Formula  Space group  System  Method  Electron affinity [eV]
h-scandium(III) nitride  -  (11-20) slab, 5.5 Å thick layer  LAK  2.2
monoclinic ordered Mg0.25Zn0.75O  Cm  (010) slab, 6.5 Å thick layer  PBE+D3  4.1